When Bi2PbTe4 [I-4m2] is calculated with PET-MAD-S 1.6 (machine-learned potential), the wavenumber of the lowest-lying optical phonon at the Brillouin zone centre (negative if imaginary) is -67.62 cm-1.